Calculated properties

Compound; Symmetry; Case; measured; Theory; Remark; Result
Zn₂MgSe₃; I4̄m2; -; -; PBE+D4; -; hole effective mass m_h* harmonically averaged over directions 0.301 m₀
α-hexaboron monoxide; -; (0001) biaxial strain, ε = -1%; -; LAK; doubtful; hole effective mass m_h* harmonically averaged over directions 0.527 m₀
zincblende carborundum; -; (001) plane strained biaxially by -3.6%, remaining dimensions unchanged; unstrained SiC (3C, F-43m): hole mass = 0.45 m_e; GGA-PBEsol; doubtful; hole effective mass m_h* harmonically averaged over directions 0.513 m₀
zinc-blende AlP; F-43m; at 1.5 GPa; -; GGA-PBEsol; -; hole effective mass m_h* harmonically averaged over directions 0.347 m₀
Sn₃HfO₈; Immm; -; -; GGA-PBEsol; -; "hole effective mass m_h* harmonically averaged over directions 1.561 m₀; isotropic shear modulus μ (Hill approximation) 90.75 GPa; Young's modulus E in the Hill approximation 236.4 GPa; highest phonon frequency at q = 0 for the cell used in the calculation 761.6 cm-1; energy of mixing ΔE_mix (reference states: SnO₂ and HfO₂, both in space group P42/mnm) 16.40 meV/atom; Poisson's ratio (Voigt–Reuss–Hill average) 0.302"
wurtzite aluminium nitride; P6₃mc; -; shear modulus = 127 GPa (ceramic, hot pressed, 1% porosity), Young's modulus = 310 GPa (ceramic, 99.8% purity), C11 = 411 GPa (wurtzite, single crystal, Brillouin scattering), C12 = 149 GPa, C13 = 99 GPa (wurtzite, 298 K); GGA-PBEsol; -; "hole effective mass m_h* harmonically averaged over directions 0.651 m₀; isotropic shear modulus μ (Hill approximation) 119.3 GPa; Young's modulus E in the Hill approximation 299.0 GPa; elastic stiffness c11 379.9 GPa; elastic stiffness c12 137.3 GPa; elastic stiffness c13 107.2 GPa"
CdMg₃Se₄; P4̄3m; -; -; GGA-PBEsol; -; hole effective mass m_h* harmonically averaged over directions 0.414 m₀
AlInP₂; P4̄m2; -; -; AM05; -; hole effective mass m_h* harmonically averaged over directions 0.256 m₀